Simulation summary

Crystal  System  Theory  Remark  Result
a shorted capacitor of polar (Pca21) Hf0.5Zr0.5O2 (001) between W(110) electrodes  8 cation planes thick, ordered alloy, bcc W strained to fit the film, abrupt single-domain model, polarization counted from cubic fluorite, with Sr in place of all the outermost cations and 1 O removed for each outermost cation at its top interface, polarized toward the top interface, planes counted from the interface that the polarization points away from  r2SCAN+rVV10  not checked against measurements; the film became distorted at an interface  DOS(EF) of cation plane 1 0.090 per eV per cation; DOS(EF) of cation plane 2 0.0045 per eV per cation; DOS(EF) of cation plane 3 0.00021 per eV per cation; DOS(EF) of cation plane 4 1.7e-05 per eV per cation; DOS(EF) of cation plane 5 3e-05 per eV per cation; DOS(EF) of cation plane 6 0.00022 per eV per cation
MFM capacitor of tetragonal (P4mm) KNbO3 (001) with its Ir-terminated IrAl(001) top and bottom electrodes shorted  N = 16 cation planes, terminations NbO2 (bottom) and KO (top), IrAl electrodes, CsCl structure, in-plane lattice set by the film, sharp interfaces, single domain, P toward the top interface, planes indexed from the interface that P points away from  r2SCAN+rVV10  not checked against measurements; the electrode is strained by up to 6.1%  DOS(EF) of cation plane 1 0.34 per eV per cation; DOS(EF) of cation plane 2 0.0052 per eV per cation; DOS(EF) of cation plane 3 0.024 per eV per cation; DOS(EF) of cation plane 4 0.00047 per eV per cation; DOS(EF) of cation plane 5 0.0036 per eV per cation; DOS(EF) of cation plane 6 6.6e-05 per eV per cation
wurtzite AlN(0001) capacitor with short-circuited Pt(111) electrodes  8 cation planes thick, fcc Pt strained to fit the film, abrupt single-domain model, with 1 N added for each outermost cation at its top interface, polarized away from the top interface, planes counted from the interface that the polarization points away from  r2SCAN+rVV10  not checked against measurements; an electrode reconstructed  DOS(EF) of cation plane 1 0.00036 per eV per cation; DOS(EF) of cation plane 2 0.00016 per eV per cation; DOS(EF) of cation plane 3 1.8e-05 per eV per cation; DOS(EF) of cation plane 4 2.3e-05 per eV per cation; DOS(EF) of cation plane 5 0.00010 per eV per cation; DOS(EF) of cation plane 6 0.00056 per eV per cation
W/o-HfO2/W stack in short circuit ((001)-oriented Pca2_1 film, (110)-oriented metal)  8 cation planes thick, bcc W strained to fit the film, abrupt single-domain model, polarization counted from cubic fluorite, polarized from bottom to top, with one O moved from the film's outermost layer into the electrode at the bottom interface, one per 79 Å², neutral cell, planes counted from the interface that the polarization points away from  r2SCAN+rVV10  not checked against measurements  DOS(EF) of cation plane 1 0.11 per eV per cation; DOS(EF) of cation plane 2 0.0055 per eV per cation; DOS(EF) of cation plane 3 0.00025 per eV per cation; DOS(EF) of cation plane 4 2.4e-05 per eV per cation; DOS(EF) of cation plane 5 5.6e-05 per eV per cation; DOS(EF) of cation plane 6 0.00062 per eV per cation
a shorted capacitor of monoclinic (P21/c) ZrO2 (001) between O-ended IrO2(100) electrodes  8 cation planes thick, clamped to the polar phase's lattice, twofold axis a along the polar phase's long axis, rutile IrO2 strained to fit the film, single domain, planes counted from an interface, mean of both sides  r2SCAN+rVV10  not checked against measurements; an electrode reconstructed  DOS(EF) of cation plane 1 0.035 per eV per cation; DOS(EF) of cation plane 2 0.0013 per eV per cation; DOS(EF) of cation plane 3 0.00012 per eV per cation; DOS(EF) of cation plane 4 8.5e-06 per eV per cation
Ru/o-ZrO2/Ru stack in short circuit ((111)-oriented Pca2_1 film, (0001)-oriented metal)  6 cation planes thick, hcp Ru strained to fit the film, abrupt single-domain model, polarization counted from cubic fluorite, polarized from bottom to top, with one O vacancy just under cation plane 3 from the bottom (by its place in the cubic fluorite), on a site that is threefold in the bulk, one per 46 Å², neutral cell, planes counted from the interface that the polarization points away from  r2SCAN+rVV10  not checked against measurements  DOS(EF) of cation plane 1 0.094 per eV per cation; DOS(EF) of cation plane 2 0.0084 per eV per cation; DOS(EF) of cation plane 3 0.0011 per eV per cation; DOS(EF) of cation plane 4 0.00052 per eV per cation; DOS(EF) of cation plane 5 0.0066 per eV per cation; DOS(EF) of cation plane 6 0.12 per eV per cation